First-principles data

germanium disulphide (No. 122) by DFT (r2SCAN) -> lowest ω_opt(Γ) (< 0 if imaginary) 101.5 1/cm